DFT results

With hybrid DFT (HSE06), we obtain for substitutional Pd on the Ni site in D019 Ni3In (on 1 of 18 sublattice sites) (remark: doubtful: the cell isn't fully relaxed) a D(E) averaged from about 0.4 eV below to about 0.4 eV above EF of 0.279 states/eV per atom, a spin polarization around the Fermi energy of -14.43 %, a total spin moment per cell of 12.19 μ_B and a maximum spin magnetic moment on a single atom of 0.926 μ_B.

Calculations on substitutional W on the Zr site in tetragonal Zr2Ir6B [P4/mmm] (on 1 of 8 sublattice sites) with HISS yield a D(E) averaged from about 0.4 eV below to about 0.4 eV above EF of 0.271 states/eV per atom.

Calculations on monoclinic AlB7N4P4 [Cm] with DFT (LDA) yield a D(E) averaged from about 0.4 eV below to about 0.4 eV above EF of 0.089 states/eV per atom.

With MS1, we obtain for cubic Ta2WMo [F-43m] a D(E) averaged from about 0.4 eV below to about 0.4 eV above EF of 0.696 states/eV per atom.

With HSEsol+SOC, we obtain for tetragonal Pt8Cu3Ag [P-4m2] (remark: doubtful) a D(E) averaged from about 0.4 eV below to about 0.4 eV above EF of 0.322 states/eV per atom.

Calculations on orthorhombic TiTaPt2Cu4 [Pmm2] with DFT (r2SCAN) yield a D(E) averaged from about 0.4 eV below to about 0.4 eV above EF of 0.610 states/eV per atom.

Calculations on substitutional Au on the Cu site in rhombohedral Y2Rh3Cu [R-3m] (25% Au-doped) with hybrid DFT (HSE06) yield a D(E) averaged from about 0.4 eV below to about 0.4 eV above EF of 0.565 states/eV per atom.

With WC, we obtain for substitutional Zn on the Al site in tetragonal Nb2Al [I4/mcm] (on 1 of 16 sublattice sites) a D(E) averaged from about 0.4 eV below to about 0.4 eV above EF of 0.725 states/eV per atom.

With SOGGA, we obtain for neutral antisite Zr on the Sn sublattice (site 1 of 4) in hexagonal ZrMn6AlSn5 [P-6m2] (calculated in a cell of 39 atoms) a D(E) averaged from about 0.4 eV below to about 0.4 eV above EF of 0.688 states/eV per atom, a spin polarization around the Fermi energy of -3.35 % and a maximum spin magnetic moment on a single atom of 2.231 μ_B.

Calculations on Ba substituting for Nb in NbO [Pm-3m] (1 in 12) with GAM yield a D(E) averaged from about 0.4 eV below to about 0.4 eV above EF of 0.363 states/eV per atom.

With DFT (r2SCAN), we obtain for a neutral As-site vacancy (site 1 of 3) in tetragonal La2AgCu3As4 [P-4m2] (calculated in a cell of 30 atoms) a D(E) averaged from about 0.4 eV below to about 0.4 eV above EF of 0.204 states/eV per atom.

With MS-B86bl, we obtain for Bi substituting for Sn in Si2GeSn [Imm2] (1 in 8) a D(E) averaged from about 0.4 eV below to about 0.4 eV above EF of 0.169 states/eV per atom.

With DFT (PBEsol), we obtain for substitutional Ti on the Hf site in tetragonal Hf2TaPt9 [P4/mmm] (on 1 of 4 sublattice sites) a D(E) averaged from about 0.4 eV below to about 0.4 eV above EF of 0.683 states/eV per atom, a spin polarization around the Fermi energy of 7.88 % and a maximum spin magnetic moment on a single atom of 0.335 μ_B.

With DFT (LDA), we obtain for substitutional Pt on the Ta site in rhombohedral tantalum disulfide [R-3m] (25% Pt-doped) a D(E) averaged from about 0.4 eV below to about 0.4 eV above EF of 0.391 states/eV per atom.

Calculations on tetragonal Cu8P [I4/mmm] with DFT (PBEsol) yield a D(E) averaged from about 0.4 eV below to about 0.4 eV above EF of 0.320 states/eV per atom.

With r²SCAN+SOC, we obtain for a neutral Ca-site vacancy (3-fold site) in hexagonal Ca5Bi3 [P63/mcm] (calculated in a cell of 32 atoms) a D(E) averaged from about 0.4 eV below to about 0.4 eV above EF of 0.202 states/eV per atom.